Crystal  Theory  Remark  Result
Fm-3m TmN(100) on Fm-3m Rb2TeCl6(100)  r2SCAN+rVV10  -  interfacial work of separation 0.23 J/m²; minimum distance across the interface d_min 3.16 angstrom; interfacial dipole energy 0.40 eV
SiO2(101) (P41212)/1L-MoSe2 junction  r2SCAN+rVV10  this method missed its lab check  bulk static εr of the film material along the surface normal 4.01; bulk electronic dielectric constant of the film material normal to the interface 2.25